First-principles data

Ti₂Rh (I4/mmm, #139) | r2SCAN | E_form -0.67 eV per atom
YF₃ (P6₃/mmc, #194) | HSE06 | E_form -4.25 eV per atom; vs experiment: YF3 (Pnma): formation enthalpy -1718.8 kJ/mol (298 K)
CuGa (Pm-3m, #221) | r²SCAN+rVV10 | E_form 0.04 eV per atom
CrFe₂GaGe₂ (Amm2, #38) | r2SCAN | E_form -0.01 eV per atom